| compound | space group | case | method | remark | result |
|---|---|---|---|---|---|
| Hf2TiTaN | P4/mmm | neutral Hf monovacancy, periodic cell with 40 atoms | r²SCAN | - | mean density of states in a window of roughly ±0.4 eV centred on EF 0.744 states/eV per atom |
| Zr2Si (dizirconium silicide) | I4/mcm | Li incorporated on the Zr sublattice, 1 in every 16 substituted | r2SCAN+rVV10 | - | mean density of states in a window of roughly ±0.4 eV centred on EF 0.622 states/eV per atom |
| Nb2VWC3 | R3m | neutral Nb interstitial, 28-atom cell | r2SCAN+SOC | doubtful: a label or description may not fit the structure that was computed | mean density of states in a window of roughly ±0.4 eV centred on EF 0.429 states/eV per atom |
| HfFeCoGa | F-43m | Ir substituting for Co, 1 in 8 | r2SCAN+rVV10+SOC | - | mean density of states in a window of roughly ±0.4 eV centred on EF 0.274 states/eV per atom |
| Ba2ZnAl7 | P-4m2 | K incorporated on the Ba sublattice, 1 in every 8 substituted | GGA-PBEsol | - | mean density of states in a window of roughly ±0.4 eV centred on EF 0.314 states/eV per atom |
| L12 NbRu3 | Pm-3m | Zr incorporated on the Ru sublattice, 1 in every 24 substituted | HSE | - | mean density of states in a window of roughly ±0.4 eV centred on EF 0.824 states/eV per atom |
| Sc5BiTe4 | Immm | neutral antisite Bi on the Sc sublattice (site 2 of 3), periodic cell with 30 atoms | r2SCAN-L | - | mean density of states in a window of roughly ±0.4 eV centred on EF 0.732 states/eV per atom |
| La4As3Se | P2/c | - | HISS | - | mean density of states in a window of roughly ±0.4 eV centred on EF 0.225 states/eV per atom |
| Ti4MnAu3 | P4/mmm | - | AM05 | - | mean density of states in a window of roughly ±0.4 eV centred on EF 0.990 states/eV per atom; largest single-site spin moment (m_max) 0.000 μB |
| Pt6CuIn | P4/mmm | neutral Pt monovacancy (next to 4 Cu and 8 Pt), periodic cell with 32 atoms | r²SCAN | doubtful: the average over energy may be far from the value at the Fermi level itself, and can even change the other way | mean density of states in a window of roughly ±0.4 eV centred on EF 0.785 states/eV per atom |
| La2Pd4Sn3Ge | C222 | - | HSEsol | - | mean density of states in a window of roughly ±0.4 eV centred on EF 0.443 states/eV per atom |
| Ba7Al4Ge9 | Fmm2 | - | r2SCAN+SOC | - | mean density of states in a window of roughly ±0.4 eV centred on EF 0.302 states/eV per atom |
| La2Co2GeSi | P4mm | - | HISS | - | mean density of states in a window of roughly ±0.4 eV centred on EF 0.407 states/eV per atom; degree of spin polarisation around EF 1.11 %; largest single-site spin moment (m_max) 1.806 μB |
| ScGeSe | P4/nmm | - | r²SCAN | - | mean density of states in a window of roughly ±0.4 eV centred on EF 0.351 states/eV per atom |
| ZrTaSi | P4/nmm | neutral Zr monovacancy, periodic cell with 24 atoms | r²SCAN | - | mean density of states in a window of roughly ±0.4 eV centred on EF 0.545 states/eV per atom |
| RuN2 | Pnnm | - | LDA | - | mean density of states in a window of roughly ±0.4 eV centred on EF 0.530 states/eV per atom |